{"formula": "tetragonal CuO", "sg": "#131", "case": "neutral O vacancy (VO), 32-site supercell, μ_Cu at the Cu-rich limit", "xc": "PW91", "remark": "doubtful: it includes the strain energy of another functional's geometry", "formation energy [eV]": 0.8}
{"formula": "tetragonal CuHf2Sb3", "sg": "#115", "case": "neutral Hf vacancy (VHf), pure-element reservoirs, 24-atom supercell", "xc": "PET-MAD-S 1.6 (machine-learned potential)", "formation energy [eV]": 2.6}
{"formula": "rhombohedral HfZrWMo3", "sg": "#160", "case": "neutral W-on-Mo antisite defect (WMo), pure-element reservoirs, 24-atom supercell", "xc": "PET-OMAD-S (machine-learned potential)", "formation energy [eV]": 0.0}
{"formula": "EuCuAs", "sg": "P63/mmc", "case": "neutral Cu-on-As antisite, 24-atom cell, from the pure elements", "xc": "MACE-MPA-0 (machine-learned potential)", "formation energy [eV]": 2.7}
{"formula": "orthorhombic GeSi2N4", "sg": "#74", "case": "neutral F interstitial (F(i)), pure-element reservoirs, 28-atom supercell", "xc": "PBEsol+D3", "remark": "doubtful: it includes the strain energy of another functional's geometry", "formation energy [eV]": 1.4}
{"formula": "monoclinic HfTiIr2Si4", "sg": "#6", "case": "neutral Si vacancy (VSi) (site 3 of 4), pure-element reservoirs, 32-atom supercell", "xc": "r2SCAN meta-GGA", "formation energy [eV]": -0.8}
{"formula": "hexagonal Be3Ga", "sg": "#187", "case": "neutral Be-on-Ga antisite defect (BeGa), 48-site supercell, μ_Be at the Be-rich limit", "xc": "r2SCAN meta-GGA", "remark": "doubtful: it includes the strain energy of another functional's geometry", "formation energy [eV]": 0.6}
{"formula": "HfZrS4", "sg": "P2/m", "case": "neutral S interstitial, 24-atom cell, from the pure elements", "xc": "PBE+D3(BJ)", "formation energy [eV]": 1.3}
{"formula": "rhombohedral SnSi3C2Ge2", "sg": "#160", "case": "neutral Ge vacancy (VGe) (3-fold site), pure-element reservoirs, 32-atom supercell", "xc": "DFT (PBEsol)", "formation energy [eV]": 1.2}
{"formula": "hcp Mg", "case": "neutral N interstitial (N(i)), pure-element reservoirs, 36-atom supercell", "xc": "DFT (PBE)", "formation energy [eV]": -1.1}
{"formula": "monoclinic GaAlN2", "sg": "#8", "case": "neutral N vacancy (VN) (site 3 of 6), pure-element reservoirs, 24-atom supercell", "xc": "DFT (PBEsol)", "formation energy [eV]": 5.3}
{"formula": "trigonal GaAl3N3P", "sg": "#156", "case": "neutral N vacancy (VN) (next to 1 Al and 3 Ga), pure-element reservoirs, 32-atom supercell", "xc": "PET-OMAD-S (machine-learned potential)", "formation energy [eV]": 3.2}
{"formula": "trigonal Al4PAs2Sb", "sg": "#156", "case": "neutral As vacancy (VAs) (site 1 of 2), pure-element reservoirs, 32-atom supercell", "xc": "TPSS", "remark": "doubtful: it includes the strain energy of another functional's geometry", "formation energy [eV]": 3.5}
{"formula": "Zr3SiO8", "sg": "P-43m", "case": "neutral O vacancy (4-fold site), 48-atom cell, from the pure elements", "xc": "r²SCAN+rVV10", "remark": "doubtful: it includes the strain energy of another functional's geometry", "formation energy [eV]": 6.6}
{"formula": "Cd3HgS3Se", "sg": "P3m1", "case": "neutral Cd vacancy (site 1 of 3), 32-atom cell, from the pure elements", "xc": "DFT (PBEsol)", "remark": "doubtful", "formation energy [eV]": 3.7}
{"formula": "rhombohedral GeSb2Se4", "sg": "#166", "case": "neutral Se interstitial (Se(i)), pure-element reservoirs, 28-atom supercell", "xc": "SCAN", "remark": "doubtful: it includes the strain energy of another functional's geometry", "formation energy [eV]": 1.9}
{"formula": "tetragonal AgCuIn4", "sg": "#97", "case": "neutral In vacancy (VIn), pure-element reservoirs, 24-atom supercell", "xc": "DFT (PBEsol)", "formation energy [eV]": 0.8}
{"formula": "trigonal SnSi3C4", "sg": "#156", "case": "neutral Si vacancy (VSi) (site 2 of 3), biaxially strained by -1.5% in the (0001) plane (ordered-cell indices), supercell of 32 atoms, chemical potentials of the pure elements", "xc": "r2SCAN meta-GGA", "formation energy [eV]": 7.4}
{"formula": "B2 CoFe", "sg": "Pm-3m", "case": "neutral Co-on-Fe antisite, 32-atom cell, Fe-rich", "xc": "MACE-MPA-0 (machine-learned potential)", "formation energy [eV]": 0.5}
{"formula": "hexagonal NaSnSb", "sg": "#186", "case": "neutral Cu interstitial (Cu(i)), pure-element reservoirs, 24-atom supercell", "xc": "PET-OMat-S+D3(BJ) (machine-learned potential)", "formation energy [eV]": 0.7}
{"formula": "orthorhombic NiSb2", "sg": "#58", "case": "neutral Sb interstitial (Sb(i)), 24-site supercell, μ_Ni at the Ni-rich limit", "xc": "SCAN", "remark": "doubtful: it includes the strain energy of another functional's geometry", "formation energy [eV]": 2.6}
{"formula": "tetragonal RuCo5Al6", "sg": "#123", "case": "neutral Al-on-Co antisite defect (AlCo) (site 2 of 3), pure-element reservoirs, 24-atom supercell", "xc": "r²SCAN+rVV10", "remark": "doubtful: it includes the strain energy of another functional's geometry", "formation energy [eV]": 0.8}
{"formula": "trigonal TiVRuC", "sg": "#164", "case": "neutral C vacancy (Vac(C)) (next to 6 V), pure-element reservoirs, 32-atom supercell", "xc": "r2SCAN meta-GGA", "formation energy [eV]": 2.1}
{"formula": "triclinic Pt5S2Se8", "sg": "#1", "case": "neutral Pt-on-Se antisite defect (PtSe) (site 8 of 8), pure-element reservoirs, 30-atom supercell", "xc": "PET-MAD-S 1.6 (machine-learned potential)", "remark": "doubtful: it includes the strain energy of another functional's geometry", "formation energy [eV]": 1.9}